Computed values

[Sc(HO₂)(OH)(H₂O)₄]⁺ in aqueous solution, distorted pentagonal bipyramidal, singlet, ligand bound by 1 O and 1 OH, protonated at coordinated O; ligand, in any protonation state: peroxide; ωB97M-V/SMD//B3LYP-D4 with no outer waters; Wiberg index of the scandium–oxygen bond to the ligand 0.55; Wiberg bond order from Sc to the ligand's OH 0.28; Sc–OH Wiberg bond index 0.80; minimum Sc–water Wiberg bond order 0.27; max Wiberg BO for Sc–aqua bonds 0.31